How well do first-principles methods describe NH4CuMoS4 (I-4)?

Density
- calculated, r²SCAN+rVV10: 2.99 g/cm³
- lab: 2.94 g/cm³ (tetragonal, powder, direct density measurement)